bare Ru(0001), reaction iPrOH → C3H7O* + H* (by C-H scission; iPrOH = isopropanol), 1.01 nm² cell; r2SCAN+rVV10; atoms-in-molecules (AIM) charge of the reacting Ru atom at the transition state: 0.07 e; atoms-in-molecules (AIM) charge of the reacting C atom at the transition state: -0.16 e; atoms-in-molecules (AIM) charge of the reacting H atom at the transition state: -0.03 e